La2BiS (R-3m) was studied in r2SCAN, where its V/N equals 30.9 Å^3/atom.

Within vdW-DF-cx, orthorhombic RbNaCdSe₂ (Cccm, no. 66) is found to have a V/N of 30.0 Å^3/atom.